* MoRhPt (1 1 0) surface (I4mm, No. 107), slab thickness = 3.9 Å: BEEF-vdW (remark: doubtful: it includes the strain energy of another functional's geometry) surface formation energy 2.40 J m⁻²
* Eu2CN2Cl2 (C2/m), (010) surface, 10.3 Å film: HSE06 hybrid DFT (remark: doubtful: it includes the strain energy of another functional's geometry) surface formation energy 0.41 J m⁻²